Calculated properties

NbCoNiAl (F-43m), neutral vacancy on the Nb sublattice, 32-atom cell, from the pure elements by TM (remark: doubtful: it includes the strain energy of another functional's geometry) -> formation energy 1.66 eV
Sn2ZnO3 (Pmn2_1), neutral vacancy on the O sublattice (next to 2 Sn and 1 Zn), 24-atom cell, from the pure elements by r²SCAN (remark: doubtful: it includes the strain energy of another functional's geometry) -> formation energy 3.60 eV